First-principles data

BaGaAlTe<sub>4</sub> (#125), (100)-oriented surface, 16.8 Å thin film by r2SCAN+D4 → electron affinity (EA) 4.04 eV
CuGaSe<sub>2</sub> (#121) by HSE06 → calculated band gap E<sub>g</sub> 2.39 eV; vs measured: CuGaSe2 (chalcopyrite, I-42d): band gap = 1.67 eV (direct)
Ga4Al3P7 (Imm2), Sn substituting for Ga (site 1 of 2), 1 in 8 by PBEsol → calculated largest spacing between adjacent energy levels near the Fermi level 1.250 eV, calculated energy separation between the highest filled and lowest empty states 0.000 eV
Mg<sub>2</sub>SSe (#59), (100)-oriented surface, 3.8 Å thin film by HSE06@PBE → calculated band gap E<sub>g</sub> 2.90 eV
CdSn<sub>3</sub>Te<sub>4</sub> (#123) by PBEsol → minimum optical phonon frequency ω<sub>min</sub> at the Γ point (imaginary modes negative) 20.52 1/cm
GaAlAsSb (#25), (010)-oriented surface, 10.5 Å thin film by WC → E<sub>vac</sub> − E<sub>VBM</sub> 4.63 eV
MgAuSb, film, in (110) orientation,, around 11 Å in thickness, indices relative to the ordered structure's axes, outermost Mg exchanged for Sn by PBEsol → mean nearest-neighbour (NN) spacing 2.763 Å, thickness d from the bottommost to the topmost atom 9.646 Å, distance from a substituted site to the nearest host atom in the film 2.843 Å
CsTi5Se8 (C2/m), As substituting for Se (site 3 of 4), 1 in 16 by HSE06 (remark: doubtful: it includes the strain energy of another functional's geometry) → substitution energy 1.24 eV
Y3NiIn5, (10-10) film, about 13 Å thick (on the ordered crystal's own axes), with Tl for the outermost In by PBEsol → work function Φ 3.64 eV
Cd<sub>2</sub>Zn<sub>2</sub>S<sub>3</sub>Se (#160), (11-20)-oriented surface, 10.0 Å thin film by r2SCAN+D4 → E<sub>vac</sub> − E<sub>VBM</sub> 6.10 eV
Ba2Mg2Sb3 (P-1), neutral Mg interstitial, 28-atom cell by HSE06 → calculated largest spacing between adjacent energy levels near the Fermi level 0.659 eV, calculated energy separation between the highest filled and lowest empty states 0.659 eV
Ba<sub>2</sub>Mg<sub>4</sub>Te<sub>5</sub>S (#5) by RS-DDH → calculated band gap E<sub>g</sub> 1.83 eV
Ta<sub>6</sub>NbN<sub>7</sub> (#6) by HSEsol → average DOS within approximately ±0.4 eV of the Fermi level 0.027 states/eV per atom
Sr<sub>2</sub>PtNSb (#123) by r2SCAN+SOC → average DOS within approximately ±0.4 eV of the Fermi level 0.278 states/eV per atom
MnFe<sub>3</sub>B<sub>4</sub> (#25), Ru dopant on a Fe site (site 3 of 3), 1/12 substitution by HSE06 → average DOS within approximately ±0.4 eV of the Fermi level 0.236 states/eV per atom, spin polarisation near the Fermi level -28.31 %, net magnetic moment of the simulation cell (spin only) 36.08 μ_B, maximum local spin moment 2.932 μ_B
Mg<sub>4</sub>Ag<sub>5</sub>Bi (#123), (110)-oriented surface, 4.8 Å thin film by PBEsol (remark: doubtful) → average DOS within approximately ±0.2 eV of the Fermi level 0.409 states/eV per atom
IrNi (R-3m) by PBEsol → average DOS within approximately ±0.2 eV of the Fermi level 1.534 states/eV per atom, average Fermi velocity 3.435 10⁵ m/s
half-Heusler HfRuSb by r2SCAN → cell parameter a 6.284 Å, ρ 10.74 g cm⁻³, mean nearest-neighbour (NN) spacing 2.721 Å, shortest interatomic distance 2.721 Å
AgPd<sub>4</sub>Sn (#146) by PET-MAD-S 1.6 (machine-learned potential) → mean atomic volume 16.2 A^3/atom
Li<sub>2</sub>PdSb (#216), neutral missing Pd atom, 32-atom cell, chemical potentials of the pure elements by r2SCAN+D3(BJ) → formation enthalpy 1.54 eV
4H-ZnS, Te dopant on a S site (site 1 of 2), 1/16 substitution by HSE06 → calculated largest spacing between adjacent energy levels near the Fermi level 2.727 eV, calculated energy separation between the highest filled and lowest empty states 2.727 eV; vs measured: undoped ZnS (4H, P63mc): band gap = 3.85 eV
Hf<sub>4</sub>C<sub>2</sub>SbTe (#187), Si dopant on a C site, 1/8 substitution by rVV10 → average DOS within approximately ±0.4 eV of the Fermi level 0.365 states/eV per atom
α-NiMoO<sub>4</sub> (#12) by HSE06 (remark: doubtful: it includes the strain energy of another functional's geometry) → formation energy per atom -1.81 eV/atom; vs measured: formation enthalpy = -251.3 kcal/mol (298 K)
Mg2Pt6B (Fm-3m), neutral Mg vacancy, 36-atom cell by AM05 → average DOS within approximately ±0.4 eV of the Fermi level 0.576 states/eV per atom